exchange reaction WOF4(g) + SiH(CH3)3(g) → WH(O)F3(g) + SiF(CH3)3(g) | transition-state theory with Eckart tunneling on ωB97M-V//ωB97X-D3(BJ) (remark: not checked against measurements) | log10 of the bimolecular rate constant in cm³/(molecule·s) at 100 °C (high-pressure limit) -22.6 | log10 of the bimolecular rate constant in cm³/(molecule·s) at 200 °C (high-pressure limit) -21.0 | log10 of the bimolecular rate constant in cm³/(molecule·s) at 300 °C (high-pressure limit) -19.9 | log10 of the bimolecular rate constant in cm³/(molecule·s) at 400 °C (high-pressure limit) -19.1
the gas-phase oxygen transfer Ru(CH3)Cp(CO) + N2O → RuO(CH3)Cp(CO) + N2 | transition-state theory with Eckart tunneling on r2SCAN-D4//ωB97X-D3(BJ) (remark: the same calculation in ωB97M-V missed its lab check on rates; spin-contaminated; needs a change of spin, so may be far slower; a far lower saddle may exist) | common logarithm of the limiting high-pressure second-order rate constant in cm³/(molecule·s) at 100 °C via the singlet pathway -16.6 | common logarithm of the limiting high-pressure second-order rate constant in cm³/(molecule·s) at 200 °C via the singlet pathway -16.1 | common logarithm of the limiting high-pressure second-order rate constant in cm³/(molecule·s) at 300 °C via the singlet pathway -15.7 | common logarithm of the limiting high-pressure second-order rate constant in cm³/(molecule·s) at 400 °C via the singlet pathway -15.4
gas-phase abstraction Sc(Me-amd)3 + CH3 → Sc(CH3NC(CH3)NCH2)(Me-amd)2 + CH4, Me-amd: N,N'-dimethylacetamidinate | transition-state theory with Eckart tunneling on ωB97M-V//ωB97X-D3(BJ) (remark: not checked against measurements) | log10 of the bimolecular rate constant in cm³/(molecule·s) at 100 °C (high-pressure limit) -16.8 | log10 of the bimolecular rate constant in cm³/(molecule·s) at 200 °C (high-pressure limit) -16.1 | log10 of the bimolecular rate constant in cm³/(molecule·s) at 300 °C (high-pressure limit) -15.6 | log10 of the bimolecular rate constant in cm³/(molecule·s) at 400 °C (high-pressure limit) -15.2
gas-phase reaction Ti(NH2)3F + NH3 → Ti(NH2)4 + HF | transition-state theory with Eckart tunneling on r2SCAN-D4//ωB97X-D3(BJ) (remark: the same calculation in ωB97M-V missed its lab check on rates) | log10 of the bimolecular rate constant in cm³/(molecule·s) at 100 °C (high-pressure limit) -26.7 | log10 of the bimolecular rate constant in cm³/(molecule·s) at 200 °C (high-pressure limit) -22.9 | log10 of the bimolecular rate constant in cm³/(molecule·s) at 300 °C (high-pressure limit) -20.6 | log10 of the bimolecular rate constant in cm³/(molecule·s) at 400 °C (high-pressure limit) -19.3